DFT results

[r2SCAN] Cs₆NbS₈Ta (No. 215): density ρ = 3.654 g/cm3, mean nearest-neighbour (NN) spacing = 2.724 Å, unit cell dimension a = 8.451 Å, d_avg (S site to first-shell neighbours) = 2.287 Å
[r2SCAN] O₂Ti(H): density ρ = 3.436 g/cm3, mean nearest-neighbour (NN) spacing = 1.897 Å, unit cell dimension a = 10.20 Å, c lattice constant = 2.967 Å, avg. NN distance at the Ti site (6 neighbors) = 1.969 Å; vs experiment: density 3.46 g/cm³ (hollandite TiO2(H)), a = 10.161, c = 2.97 Å (hollandite TiO2(H))
[r2SCAN] B₃N₄Sc (No. 38): density ρ = 3.417 g/cm3, mean nearest-neighbour (NN) spacing = 1.598 Å, unit cell dimension a = 2.733 Å, unit-cell edge length b = 6.658 Å, c lattice constant = 7.128 Å, avg. NN distance at the Sc site (4 neighbors) = 1.985 Å
[r²SCAN+D3(BJ)] 1T-TaS2 (P-3m1): density ρ = 7.021 g/cm3, mean nearest-neighbour (NN) spacing = 2.465 Å, unit cell dimension a = 3.364 Å, c lattice constant = 5.915 Å, avg. NN distance at the Ta site (6 neighbors) = 2.465 Å; vs experiment: density 7.16 g/cm³ (1s, x-ray), a = 3.36, c = 5.9 Å (1T, 298 K, powder X-ray diffraction)
[r2SCAN] GeTa₃ (No. 82): density ρ = 14.79 g/cm3, mean nearest-neighbour (NN) spacing = 2.623 Å, unit cell dimension a = 10.35 Å, c lattice constant = 5.158 Å, avg. NN distance at the Ge site (9 neighbors) = 2.692 Å; vs experiment: density 14.83 g/cm³ (Fe3P type, X-ray density, X-ray powder diffraction), a = 10.342, c = 5.153 Å (Fe3P type, X-ray powder diffraction)
[r2SCAN] CrH₃ (No. 221): density ρ = 4.282 g/cm3, mean nearest-neighbour (NN) spacing = 1.961 Å, unit cell dimension a = 2.774 Å, avg. NN distance at the Cr site (12 neighbors) = 1.961 Å
[HSE06] Ag₄AlGa₃Se₈ (No. 5): density ρ = 5.397 g/cm3, mean nearest-neighbour (NN) spacing = 2.476 Å, unit cell dimension a = 8.513 Å, unit-cell edge length b = 11.03 Å, c lattice constant = 8.516 Å, conventional unit-cell parameter β = 90.00 degrees
[r2SCAN] HfNbO₆Pb₂ (No. 225): density ρ = 9.444 g/cm3, mean nearest-neighbour (NN) spacing = 2.199 Å, unit cell dimension a = 8.193 Å, closest interatomic contact involving lead = 2.897 Å
[r2SCAN] OTa (No. 119): density ρ = 12.96 g/cm3, mean nearest-neighbour (NN) spacing = 2.133 Å, avg. NN distance at the Ta site (4 neighbors) = 2.133 Å
[rev-vdW-DF2] Br₃ILa₄O₄ (No. 107): density ρ = 6.015 g/cm3, mean nearest-neighbour (NN) spacing = 2.700 Å, unit cell dimension a = 5.833 Å, c lattice constant = 16.01 Å, avg. NN distance at the La site (4 neighbors) = 2.388 Å
[PBEsol] Cd₅SSe₄ (No. 87): density ρ = 6.968 g/cm3, mean nearest-neighbour (NN) spacing = 2.743 Å, unit cell dimension a = 8.814 Å, c lattice constant = 5.583 Å, avg. NN distance at the Cd site (6 neighbors) = 2.789 Å
[PBEsol] CuIn₅Yb (No. 123): density ρ = 8.567 g/cm3, mean nearest-neighbour (NN) spacing = 2.874 Å, unit cell dimension a = 4.639 Å, c lattice constant = 7.302 Å, avg. NN distance at the Cu site (8 neighbors) = 2.755 Å
[r2SCAN] SbZr₅ (No. 65): density ρ = 7.055 g/cm3, mean nearest-neighbour (NN) spacing = 3.084 Å, unit cell dimension a = 4.391 Å, unit-cell edge length b = 14.30 Å, c lattice constant = 4.331 Å, avg. NN distance at the Zr site (12 neighbors) = 3.180 Å
[PBEsol] TiNi2B4 (Immm): density ρ = 6.105 g/cm3, mean nearest-neighbour (NN) spacing = 1.915 Å, unit cell dimension a = 2.981 Å, unit-cell edge length b = 3.075 Å, c lattice constant = 12.37 Å, avg. NN distance at the Ni site (7 neighbors) = 2.163 Å
[r2SCAN] Br₃CrH₄N (No. 173): density ρ = 3.347 g/cm3, mean nearest-neighbour (NN) spacing = 1.679 Å, unit cell dimension a = 7.432 Å, c lattice constant = 6.426 Å, avg. NN distance at the Cr site (6 neighbors) = 2.652 Å
[r2SCAN] CdNiSc₂ (No. 123): density ρ = 5.777 g/cm3, mean nearest-neighbour (NN) spacing = 2.827 Å, unit cell dimension a = 3.228 Å, c lattice constant = 7.201 Å, avg. NN distance at the Cd site (12 neighbors) = 3.137 Å
[PBEsol] Mg2Zn2S3Se (Cmm2): density ρ = 3.399 g/cm3, mean nearest-neighbour (NN) spacing = 2.380 Å, unit cell dimension a = 7.844 Å, unit-cell edge length b = 7.882 Å, c lattice constant = 5.603 Å, avg. NN distance at the Zn site (4 neighbors) = 2.369 Å
[r²SCAN+rVV10] HfSTe (No. 11): density ρ = 6.746 g/cm3, mean nearest-neighbour (NN) spacing = 2.646 Å, unit cell dimension a = 6.551 Å, unit-cell edge length b = 3.808 Å, c lattice constant = 6.704 Å, conventional unit-cell parameter β = 95.37 degrees
[PBEsol] Co₄CuTa (No. 216), under biaxial strain of +4.5% in the (001) plane: density ρ = 11.04 g/cm3, mean nearest-neighbour (NN) spacing = 2.407 Å, d_min(Ta–first shell) = 2.644 Å, maximum distance from Ta to its first-shell neighbors = 2.867 Å, out-of-plane strain ε_⊥ for the (001) orientation = -4.143 %
[r2SCAN] Bi₂HgSn (No. 123): density ρ = 9.938 g/cm3, mean nearest-neighbour (NN) spacing = 3.296 Å
[r2SCAN] Co₂Ga₂Sr (No. 70): density ρ = 6.305 g/cm3, mean nearest-neighbour (NN) spacing = 2.497 Å, unit cell dimension a = 5.730 Å, unit-cell edge length b = 10.14 Å, c lattice constant = 12.51 Å, avg. NN distance at the Co site (4 neighbors) = 2.332 Å
[PBEsol] AgSbTe₂ (No. 38): density ρ = 7.570 g/cm3, mean nearest-neighbour (NN) spacing = 2.866 Å, unit cell dimension a = 4.225 Å, unit-cell edge length b = 5.926 Å, c lattice constant = 8.496 Å, closest interatomic contact involving silver = 2.815 Å; vs experiment: AgSbTe2 (Fm-3m): density 7.12 g/cm³ (composition possibly Ag19Sb29Te52)
[r2SCAN] CN₄Ta₃V₂ (No. 156): density ρ = 11.75 g/cm3, mean nearest-neighbour (NN) spacing = 2.149 Å, unit cell dimension a = 2.892 Å, c lattice constant = 13.90 Å, avg. NN distance at the V site (6 neighbors) = 2.121 Å
[r2SCAN] O₆Sn₂Ti (No. 162), P3̄1m-type order, 33% pairs of dissimilar atoms: density ρ = 6.188 g/cm3, mean nearest-neighbour (NN) spacing = 2.019 Å, unit cell dimension a = 5.147 Å, c lattice constant = 8.921 Å